Simulation summary

crystal	case	method	remark	result
W-site-doped 2H-WS₂ (P63/mmc) with an atomic ratio V/(W + V) of 2% (3.7×10²⁰ cm⁻³)	layered bulk crystal, periodic neutral dopants, pristine r2SCAN+rVV10 cell, no SOC	LAK on r2SCAN+rVV10 geometries	not checked against measurements	valence band maximum minus Fermi energy for the pristine crystal with an equal number of holes in the rigid-band picture 0.277 eV; rigid-band density of states at the Fermi level of the undoped host at the same hole concentration 2.1e+21 per eV per cm³
4.5×10²⁰ cm⁻³ Ga-doped SiC (polytype 3C, F-43m, Si-site dopant fraction 0.926%)	periodic neutral impurities, r2SCAN lattice of the undoped host, spin-orbit coupling neglected	LAK on r2SCAN geometries	not checked against measurements	E_V − E_F (undoped host with the same number of holes in jellium) 0.068 eV
In-site-doped InAs (F-43m) with 5.6×10²⁰ Be atoms per cm³ (3.12% of that sublattice)	periodic impurity array (q = 0), undoped r2SCAN+rVV10 latt. params., w/o SOC	TASK on r2SCAN geometries	not checked against measurements	valence band maximum minus Fermi energy for the pristine crystal with an equal number of holes in the rigid-band picture 0.188 eV; rigid-band density of states at the Fermi level of the undoped host at the same hole concentration 4.5e+21 per eV per cm³
In-site-doped InP (F-43m) with 6.1×10²⁰ Be atoms per cm³ (3.12% of that sublattice)	periodic impurity array (q = 0), undoped r2SCAN+rVV10 latt. params., w/o SOC	HSE06 on r2SCAN geometries	not checked against measurements	valence band maximum minus Fermi energy for the pristine crystal with an equal number of holes in the rigid-band picture 0.182 eV; rigid-band density of states at the Fermi level of the undoped host at the same hole concentration 5.1e+21 per eV per cm³
Nb-substituted 2H-MoSe₂ (P63/mmc, 12.5% of the Mo sublattice, 2.0×10²¹ dopants/cm³)	layered bulk crystal, periodic neutral dopants, pristine r2SCAN+rVV10 cell, no SOC	TASK on r2SCAN+rVV10 geometries	not checked against measurements	valence band maximum minus Fermi energy for the pristine crystal with an equal number of holes in the rigid-band picture 0.478 eV; rigid-band density of states at the Fermi level of the undoped host at the same hole concentration 1.4e+22 per eV per cm³
4H-SiC:B (P63mc, [B] = 1.3×10²¹ cm⁻³, 2.78% of Si sites)	dopants: neutral and periodic, site: hexagonal, neighbors: 4 C, lattice: undoped r2SCAN, site symmetry: 3m, SOC: off	HSE06 on r2SCAN geometries	not checked against measurements; another form is close in energy, and other methods may prefer it	E_V − E_F 0.218 eV; depth of the Fermi level below the CBM 3.233 eV
crystalline germanium (Fd-3m) doped to 1.4×10²¹ cm⁻³ with substitutional gallium (3.12 atomic percent)	neutral dopants in a periodic supercell, undoped r2SCAN lattice parameters, without SOC, CBM taken at L	TASK on r2SCAN geometries	not checked against measurements	E_V − E_F (undoped host with the same number of holes in jellium) 0.540 eV
InAs (F-43m) with Si on 6.25% of the As sites (1.1×10²¹ cm⁻³)	periodic array of neutral dopants, at the undoped r2SCAN+rVV10 lattice, no spin-orbit coupling	TASK on r2SCAN geometries	not checked against measurements	E_V − E_F 0.265 eV; depth of the Fermi level below the CBM 0.954 eV